According to r2SCAN+U+rVV10, Cl6CrIr (space group C2, No. 5) has a magnitude of m_s(Cr) with SOC of 2.75 Bohr magnetons and a total spin moment M_spin with spin–orbit coupling (SOC) of 3.00 μB per formula unit.
At the r2SCAN with HSE06 band edges level, Cl on O's site in HfGe2O6 (space group C2/c) (site 8f at 0.13 0.49 0.95) shows an E_ZPL (hole capture, initial charge -1) of 3.84 eV, a Franck–Condon relaxation energy on hole trapping by the -1 charge state of 1.31 eV, an average vibrational quantum for hole capture by a center of charge -1 of 59 meV, a lower-bound estimate of the Huang–Rhys parameter S for hole trapping in charge state -1 of 22.2, a crossing-point barrier for nonradiative multiphonon hole capture by the center in charge state -1 of 1.22 eV and a peak emission energy E_em for hole capture at charge -1 (if radiative) of 2.53 eV.
At the r²SCAN level, the (001) surface of MnPd7P2 (space group I4/mmm) (ending in 2 Pd over P and, on the other side, ending in P over 2 Pd) shows an average surface energy of 1.17 J m-2 and a mean tensile surface stress averaged over in-plane directions of 1.7 N/m.
At the r2SCAN+rVV10 level, the (110) surface of AgGaTe2 (space group I-42d) (ending in Te over AgGa) shows a Te surface-atom displacement along the outward normal, referenced to the slab center of 0.48 Å.
According to r2SCAN+rVV10 with HSE06 band edges, Zn replacing Cu in CuInMgTe3 (space group Cm, No. 8) has an ε(+/0) − E_v of 1.40 eV and a donor ionization energy (+/0) of 0.02 eV.
At the r²SCAN level, the Ba3O7Sr4(107) surface (space group Immm, No. 71) (top layer O, then Ba3Sr4O5) shows an isotropic part of the surface stress tensor (positive for tension) of 1.7 N/m.
According to r2SCAN with HSE06 band edges, a vacant N site in gamma-N4Si3 (space group Fd-3m, No. 227) has a number of singly occupied orbitals in the +3 charge state of 0.00, a number of singly occupied orbitals in the +2 charge state of 1, a number of singly occupied orbitals in the +1 charge state of 0.00, a number of singly occupied orbitals in the 0 charge state of 1 and a number of singly occupied orbitals in the -1 charge state of 0.00.
At the RPA+ on r2SCAN's orbitals level, diffusion of the As_P-Va_P complex in InP (singly positive) (remark: this method missed its lab check) shows an activation energy for 3D migration of 2.40 eV.
At the r2SCAN+rVV10 level, the AuBiCl6(101) surface (space group P-1, No. 2) (top layer Cl (out of 4 Cl), then Cl, Cl, 3 Cl (out of 4 Cl) and Cl, from the bulk band edges) shows an EA of 6.47 eV.
According to HSE, the IrO12Sc6(11-20) surface (space group R-3, No. 148) (top layer Sc, then O, from the bulk band edges) has a valence band maximum below the vacuum level of 5.64 eV.
According to r2SCAN+rVV10, In2Mg2S4Se (space group P-3m1, No. 164) has an E_exfol of 16.3 meV/Å², an energy of exfoliation of 24 meV per atom, a monolayer ionization potential of 5.37 eV, a χ (monolayer) of 4.20 eV and a layer thickness between outermost atomic planes of 12.74 Å.
According to r²SCAN, the B2Ca2GeO7(201) surface (space group P-421m, No. 113) (top layer O, then O, O and B) has an O surface-atom displacement along the outward normal, referenced to the slab center of -0.14 Å.